Computed values

compound & symmetry & case & measured & functional & remark & result \\
\hline
IrAlF6 & R-3 & - & - & PBEsol & - & volumetric mass density 6.025 g/cc; mean NN distance 1.840 angstrom; lattice parameter a 4.920 angstrom; c 13.14 angstrom; average Al-site bond length (6 nearest neighbors) 1.817 angstrom \\
CdZn3SSe3 & Cm & - & - & r2SCAN & - & volumetric mass density 5.148 g/cc; mean NN distance 2.423 angstrom; lattice parameter a 13.40 angstrom; unit cell dimension b 4.020 angstrom; c 7.024 angstrom; lattice angle β of the conventional cell 100.0 deg \\
PbMgSe2 & R-3m & P-1 order with 50% unlike pairs & - & r2SCAN & - & volumetric mass density 6.493 g/cc; mean NN distance 2.857 angstrom; lattice parameter a 4.097 angstrom; c 20.56 angstrom \\
Fe2PtPd & Pmmm & - & - & PBEsol & - & volumetric mass density 12.90 g/cc; mean NN distance 2.648 angstrom; lattice parameter a 2.678 angstrom; unit cell dimension b 3.710 angstrom; c 5.353 angstrom; average Fe-site bond length (12 nearest neighbors) 2.660 angstrom \\
TaCoNiGa & P42/mmc & - & - & PBEsol & - & volumetric mass density 11.97 g/cc; mean NN distance 2.551 angstrom \\
HgBe6Te7 & I-4m2 & - & - & r2SCAN & - & volumetric mass density 5.600 g/cc; mean NN distance 2.486 angstrom; lattice parameter a 4.071 angstrom; c 41.08 angstrom; average Be-site bond length (4 nearest neighbors) 2.466 angstrom \\
Hg2SnGeP4 & I-4 & - & - & r2SCAN & - & volumetric mass density 6.223 g/cc; mean NN distance 2.421 angstrom; lattice parameter a 5.819 angstrom; c 11.29 angstrom; average Hg-site bond length (4 nearest neighbors) 2.563 angstrom \\
HfSeCl2 & R3m & - & - & HSE06 & - & volumetric mass density 6.756 g/cc; mean NN distance 2.707 angstrom; lattice parameter a 4.520 angstrom; c 13.68 angstrom; average Cl-site bond length (6 nearest neighbors) 2.786 angstrom \\
ScAgGa & P-62m & - & - & r2SCAN & - & volumetric mass density 6.713 g/cc; mean NN distance 2.761 angstrom; lattice parameter a 7.456 angstrom; c 3.430 angstrom; average Ag-site bond length (9 nearest neighbors) 2.802 angstrom \\
Au2SnBi & Pmmn & - & - & r2SCAN & - & volumetric mass density 12.30 g/cc; mean NN distance 2.861 angstrom; lattice parameter a 4.409 angstrom; unit cell dimension b 5.589 angstrom; c 7.907 angstrom; minimum distance from Au to any other atom 2.789 angstrom \\
Ba3Ti2O7 & Imm2 & - & - & PBEsol & - & volumetric mass density 6.075 g/cc; mean NN distance 2.138 angstrom; lattice parameter a 3.981 angstrom; unit cell dimension b 21.18 angstrom; c 4.017 angstrom; avg. 1NN shell distance (Ba site) 2.772 angstrom \\
AlPt2Cu5 & C2/m & - & - & PBEsol & - & volumetric mass density 12.05 g/cc; mean NN distance 2.560 angstrom; lattice parameter a 8.441 angstrom; unit cell dimension b 3.651 angstrom; c 7.296 angstrom; lattice angle β of the conventional cell 115.8 deg \\
Zn4TaNbO9 & P3c1 & - & - & r2SCAN & - & volumetric mass density 6.850 g/cc; mean NN distance 1.948 angstrom; lattice parameter a 5.182 angstrom; c 14.16 angstrom; average Zn-site bond length (6 nearest neighbors) 2.138 angstrom \\
Sn5S7 & P-3m1 & - & - & r²SCAN+rVV10 & - & volumetric mass density 4.875 g/cc; mean NN distance 2.665 angstrom; lattice parameter a 3.872 angstrom; c 21.47 angstrom; avg. 1NN shell distance (S site) 2.744 angstrom \\
Ca2In & P-62m & - & - & r2SCAN & - & volumetric mass density 3.271 g/cc; mean NN distance 3.325 angstrom; lattice parameter a 9.061 angstrom; c 4.176 angstrom; avg. 1NN shell distance (Ca site) 3.621 angstrom \\
Pd5Cu3 & C2/m & - & - & r2SCAN & - & volumetric mass density 10.76 g/cc; mean NN distance 2.498 angstrom; lattice parameter a 4.844 angstrom; unit cell dimension b 13.56 angstrom; c 7.191 angstrom; lattice angle β of the conventional cell 109.3 deg \\
Ti6Co5Ir & Immm & - & - & r2SCAN & - & volumetric mass density 7.845 g/cc; mean NN distance 2.586 angstrom; lattice parameter a 4.259 angstrom; unit cell dimension b 6.017 angstrom; c 12.79 angstrom; average Ir-site bond length (8 nearest neighbors) 2.639 angstrom \\
18R-zinc(II) sulfide & R3m & - & a = 3.822, c = 46.79 Å (SiC-type polytype, c = 46.79 A); ZnS (phase not stated): density = 4.079 g/cm³ (300 K) & PBEsol & - & volumetric mass density 4.205 g/cc; mean NN distance 2.320 angstrom; lattice parameter a 3.787 angstrom; c 55.76 angstrom; average Zn-site bond length (4 nearest neighbors) 2.321 angstrom \\
LaPt2Ga2 & P4/nmm & - & - & r2SCAN & - & volumetric mass density 11.37 g/cc; mean NN distance 2.677 angstrom; lattice parameter a 4.358 angstrom; c 10.28 angstrom; avg. 1NN shell distance (Ga site) 2.544 angstrom \\
Y2GeBr2 & P-3m1 & - & - & rev-vdW-DF2 & - & volumetric mass density 4.763 g/cc; mean NN distance 2.892 angstrom; lattice parameter a 4.103 angstrom; c 9.811 angstrom; average Y-site bond length (6 nearest neighbors) 2.901 angstrom \\
Ti5TaPt6 & Cmmm & - & - & r2SCAN & - & volumetric mass density 14.25 g/cc; mean NN distance 2.779 angstrom; lattice parameter a 3.966 angstrom; unit cell dimension b 11.91 angstrom; c 7.847 angstrom; avg. 1NN shell distance (Pt site) 2.867 angstrom \\
cubic K2SnCl6 & Fm-3m & +1% biaxial strain in the (001) plane & unstrained K2SnCl6 (cubic, Fm-3m): density = 2.71 g/cm³ & r2SCAN & - & volumetric mass density 2.697 g/cc; mean NN distance 2.685 angstrom; smallest first-neighbour distance of tin 2.436 angstrom; longest Sn bond length in the first coordination shell 2.446 angstrom; (001) out-of-plane strain -1.045 % \\
Cu2Co2PtAl5 & C2/m & - & - & PBEsol & - & volumetric mass density 7.623 g/cc; mean NN distance 2.478 angstrom; lattice parameter a 12.57 angstrom; unit cell dimension b 4.096 angstrom; c 5.084 angstrom; lattice angle β of the conventional cell 106.9 deg \\
Pb2SnZnTe4 & P4/mmm & - & - & r2SCAN & - & volumetric mass density 7.227 g/cc; mean NN distance 3.018 angstrom; lattice parameter a 4.508 angstrom; c 12.54 angstrom; avg. 1NN shell distance (Te site) 3.127 angstrom \\
CuZnGaSe3 & Cc & - & - & r2SCAN & - & volumetric mass density 5.437 g/cc; mean NN distance 2.406 angstrom; lattice parameter a 6.859 angstrom; unit cell dimension b 11.95 angstrom; c 6.869 angstrom; lattice angle β of the conventional cell 109.1 deg \\
Zn2Mg3S4Se & R3m & - & - & r2SCAN & - & volumetric mass density 3.106 g/cc; mean NN distance 2.407 angstrom; lattice parameter a 3.952 angstrom; c 48.73 angstrom; average Zn-site bond length (4 nearest neighbors) 2.391 angstrom \\
Cd4SnSe2Te3 & R3m & - & - & r2SCAN & - & volumetric mass density 6.889 g/cc; mean NN distance 2.955 angstrom; lattice parameter a 4.225 angstrom; c 51.87 angstrom; average Cd-site bond length (6 nearest neighbors) 2.967 angstrom \\
Cr2Ru & P-3m1 & - & - & r2SCAN & doubtful & volumetric mass density 8.588 g/cc; mean NN distance 2.558 angstrom; lattice parameter a 4.218 angstrom; c 5.146 angstrom; avg. 1NN shell distance (Cr site) 2.680 angstrom \\
Ca2AgSbS4 & Cmmm & - & - & r2SCAN & - & volumetric mass density 4.069 g/cc; mean NN distance 2.791 angstrom \\
PbGeSeO6 & P312 & - & - & r2SCAN & - & volumetric mass density 6.530 g/cc; mean NN distance 1.904 angstrom; lattice parameter a 4.932 angstrom; c 5.491 angstrom; average Se-site bond length (6 nearest neighbors) 1.813 angstrom \\
Cr2HfZr2S8 & C2/m & - & - & PBEsol & - & volumetric mass density 4.903 g/cc; mean NN distance 2.406 angstrom; lattice parameter a 11.34 angstrom; unit cell dimension b 7.056 angstrom; c 6.107 angstrom; lattice angle β of the conventional cell 90.22 deg \\
Ta2V2Cr7FeMo4 & I-42m & - & - & r2SCAN & doubtful & volumetric mass density 9.322 g/cc; mean NN distance 2.608 angstrom; lattice parameter a 6.089 angstrom; c 12.18 angstrom; average Fe-site bond length (8 nearest neighbors) 2.604 angstrom \\